a free-standing (-111) film of 6 cation layers cut from monoclinic (P21/c) ZrO2, bare, doped with 2 Lu for Zr and 1 O vacancy per 44 Å² cell, dopants in the middle layers; LDA on r2SCAN+rVV10 geometries (remark: not checked against measurements); ΔE_sol for host + bixbyite Lu2O3 → Lu-doped host + monoclinic ZrO2 0.699 eV per Lu; absolute value of the change in the vacuum potential jump on dopant incorporation 0.02 eV